First-principles data

Σ75 52.2° asymmetric (3 -4 0)/(2 -11 10) GB in fcc Ir with segregated O, lowest-energy configuration found, 3.61 solute atoms/nm²; r2SCAN (remark: not checked against measurements; the solute changed the boundary's structure); Ē_seg per solute atom from the most stable bulk Ir site, negative if bound -2.32 eV